DFT results

* gaseous Ti(NH2)(NMe2)2, name: amidobis(dimethylamido)titanium: ωB97M-V//ωB97X-D3(BJ) Ti 3d character of the vertically ionized orbital 78 %, Ti 4s character of the vertically ionized orbital 16 %, root-mean-square orbital radius r_rms of the electron removed by vertical ionization 1.3 Å
* gaseous TiI3, name: titanium triiodide: ωB97M-V//ωB97X-D3(BJ) Ti 3d character of the vertically ionized orbital 84 %, Ti 4s character of the vertically ionized orbital 8 %, fraction of the vertically ionized orbital outside the occupied free-atom shells 6 %, root-mean-square orbital radius r_rms of the electron removed by vertical ionization 1.1 Å
* gaseous TiFCl, name: chlorofluorotitanium: ωB97M-V//ωB97X-D3(BJ) Ti 3d character of the vertically ionized orbital 53 %, Ti 4s character of the vertically ionized orbital 39 %, fraction of the vertically ionized orbital outside the occupied free-atom shells 4 %, root-mean-square orbital radius r_rms of the electron removed by vertical ionization 1.5 Å